- a-SiO₂ (4.1 OH/nm²), reaction Ru(tmm)(CO)3 → Ru(tmm)(CO)2* + CO (Ru(tmm)(CO)3 = tricarbonyl(trimethylenemethane)ruthenium) at a full inhibitor layer of 2,2,6,6-tetramethyl-3,5-heptanedione (enol) (bound by Hthd + OH* → C11H19O2* + H2O; 1.4 per nm²), less one molecule per cell,, simulation cell cross-section 1.45 nm²: optB88-vdW//r2SCAN+rVV10 (remark: not checked against measurements; from a constrained structure, not a true saddle; one patch of a glass that a learned potential made; the constraint may raise the top; the slab has a lower form) energy of the transition state with respect to the separated reactants 1.28 eV, activation energy Ea referenced to the adsorbed state 2.31 eV, ΔETS = ETS(with inhibitor) − ETS(without inhibitor), best site on each surface 0.57 eV
- amorphous Si₃N₄ surface with 4.3 NH₂ nm⁻² and 4.3 NH nm⁻², reaction N-H* + RuCp2 → N-Ru(C5H5)* + CpH (RuCp2 = bis(cyclopentadienyl)ruthenium) at a full inhibitor layer of butanal (bound by butanal → C4H8O*; 0.9 per nm²), simulation cell cross-section 1.16 nm²: HSE06-D3(BJ)//r2SCAN+rVV10 (remark: not checked against measurements; its edge-sharing tetrahedra may be unusually reactive; one patch of a glass that a learned potential made; the slab has a lower form) energy of the transition state with respect to the separated reactants 1.70 eV, activation energy Ea referenced to the adsorbed state 2.69 eV, ΔETS = ETS(with inhibitor) − ETS(without inhibitor), best site on each surface -0.16 eV, ΔE_rxn (separated reactants → adsorbed products) 0.97 eV, ΔE_rxn (separated reactants → separated products) 2.07 eV
- bare Ru(0001), reaction [C2F3O2]* + Ru(EtCp)2 → EtCp* + [C2F3O2]Ru(EtCp)* (Ru(EtCp)2 = bis(ethylcyclopentadienyl)ruthenium) at a full inhibitor layer of CF3COOH (bound by CF3COOH → C2O2F3* + ½ H2; 6.3 per nm²), less one molecule per cell,, 1.57 nm² cell: optB88-vdW//r2SCAN+rVV10 (remark: not checked against measurements; from a constrained structure, not a true saddle) energy of the transition state with respect to the separated reactants 4.72 eV, activation energy Ea referenced to the adsorbed state 5.92 eV
- clean (110) facet of W, reaction Hf(NEtMe)4 → Hf(NEtMe)3* + NEtMe* (Hf(NEtMe)4 = tetrakis(ethylmethylamido)hafnium) at a full inhibitor layer of butanethiol (bound by BuSH → C4H9* + S* + ½ H2; 2.7 per nm²), simulation cell cross-section 1.48 nm²: r2SCAN+rVV10 (remark: not checked against measurements; the inhibitors move aside, over an unknown barrier) energy of the transition state with respect to the separated reactants 1.35 eV, activation energy Ea referenced to the adsorbed state 2.45 eV, ΔETS = ETS(with inhibitor) − ETS(without inhibitor), best site on each surface 4.62 eV, ΔE_rxn (separated reactants → adsorbed products) 0.91 eV
- a-Al₂O₃ (7.2 OH/nm²), reaction O-H* + MoOCl4 → O-MoOCl3* + HCl at a full inhibitor layer of bis(dimethylamino)dimethylsilane (bound by SiMe2(NMe2)2 + H* → SiC4H12N* + C2H7N; 1.8 per nm²), simulation cell cross-section 1.11 nm²: r2SCAN+rVV10 (remark: not checked against measurements; from a constrained structure, not a true saddle; one patch of a glass that a learned potential made; the products lie above the transition state; the slab has a lower form) energy of the transition state with respect to the separated reactants -0.79 eV, ΔETS = ETS(with inhibitor) − ETS(without inhibitor), best site on each surface 0.48 eV